{"compound": "bare Mo(110) slab", "system": "surface Mo atom (bonded to 10 Mo, and to Al of the adsorbate; 0.1 Å below the adsorbate-free surface's top heavy atom) beside intact adsorbed AlMe2(OiPr), coverage 0.89 per nm²", "method": "RPBE ΔSCF on r2SCAN+rVV10 geometries", "remark": "its lab check passed, but had no case like this; at best metastable, as a reacted form is lower", "core-level Mo 3d5/2 binding energy (from the Fermi level, calibrated to one measured line) [eV]": 227.44, "core-level Mo 3d5/2 binding-energy shift (relative to the substrate's own line) [eV]": -0.46}
{"compound": "monoclinic hafnia", "system": "C(O)-Sc(Hf), charge +3, at a 3-fold site of O, C1 symmetry, local vibrational mode: the 2nd highest of 3, an asymmetric O-C-O stretch", "method": "r²SCAN", "share of the mode's kinetic energy (on the defect's C)": 0.59, "share of the mode's kinetic energy (on an O 1.35 Å from the defect's C)": 0.30, "share of the mode's kinetic energy (on an O 1.32 Å from the defect's C)": 0.09}
{"compound": "layered hexagonal (held flat) GaN with Sc on 33.3% of the cation sites, with the dopants filling whole columns along c", "system": "stress-free, Ga32Sc16N48 cell", "method": "HSE06 on r2SCAN+rVV10 geometries", "remark": "not checked against measurements", "energy relative to the wurtzite phase [meV per formula unit]": 220.5}
{"compound": "copper", "space_group": "Fm-3m, cubic", "system": "free-standing (111) slab, 0.62 nm thick,, 3 atomic layers, with 9 Cl atoms/nm² adsorbed in an ordered layer on the top face", "method": "RPBE on rescaled r2SCAN geometries", "remark": "this method missed its lab check on elements' work functions", "work function (mean of the top and bottom faces) [eV]": 4.96}
{"compound": "the gas-phase dissociative electron attachment e⁻ + Rh(Me-amd)(C2H4) → Rh(C2H4) + Me-amd⁻", "system": "Me-amd: N,N'-dimethylacetamidinato", "method": "PBE0-D3(BJ)//ωB97X-D3(BJ)", "remark": "not checked against measurements", "thermochemical threshold energy at 0 K [eV]": 1.45}
{"compound": "reaction Ir(acac)(CO)2* → Ir(acac)(CO)* + CO* on Ir(211)", "system": "acac: acetylacetonate", "method": "r2SCAN+rVV10//rev-vdW-DF2", "remark": "the same calculation in rev-vdW-DF2 missed its lab check", "activation barrier from the adsorbed reactant [eV]": 0.00, "energy of the transition state relative to the gas-phase reactant [eV]": -5.09}
{"compound": "C2H6 adsorbed on the Ru(0001) surface", "method": "optB88-vdW//rev-vdW-DF2", "remark": "the same calculation in rev-vdW-DF2 missed its lab check", "adsorption energy (negative if bound) [eV]": -0.32, "formation energy (against CH4(g) and H2(g)) [eV]": 0.40}
{"compound": "gas-phase dissociative ionization e⁻ + SiH3(hmds) → SiH3 + hmds⁺ (rearranged) + 2 e⁻", "system": "hmds: bis(trimethylsilyl)amido", "method": "B2GP-PLYP-D3(BJ)//ωB97X-D3(BJ)", "remark": "not checked against measurements", "thermochemical threshold energy at 0 K [eV]": 10.16}